DFT results

Within r2SCAN+U, MgCoSiO4 (space group Pnma) is found to have a root mean square displacement (RMSD) of Si along the crystallographic a axis at 298 K of 0.065 Å, a b-axis RMS displacement of Si at 298 K of 0.063 Å, a u_rms of Si along c at 298 K of 0.054 Å, a root mean square displacement (RMSD) of O along the crystallographic a axis at 298 K of 0.078 Å, a b-axis RMS displacement of O at 298 K of 0.074 Å and a u_rms of O along c at 298 K of 0.069 Å.